First-principles data

1. Fe3CoPt4Ni4 (space group Pmm2, #25), uniaxial [100] strain of +2%: PBE lattice parameter a 3.800 angstrom, length of lattice vector b 3.734 angstrom, length of lattice vector c 10.99 angstrom, density 13.22 g/cm^3, mean nearest-neighbor separation 2.570 angstrom, shortest bond length from Fe to its first coordination sphere 2.495 angstrom